When tetragonal LuAsO4 [#88] is calculated with GGA-PBEsol, the E_form is -2.41 eV per atom. When rhombohedral Nb2CSe2 [#166] is calculated with r²SCAN+D3(BJ)+SOC, the E_form is -0.93 eV per atom. We ran GGA-PBEsol on monoclinic In4Ga2AlAsSb6 [#8] and found that its E_form is -0.10 eV per atom. When orthorhombic Ga5PAs2Sb2 [#44] is calculated with PBEsol+D3(BJ) (remark: doubtful: it includes the strain energy of another functional's geometry), the E_form is -0.16 eV per atom.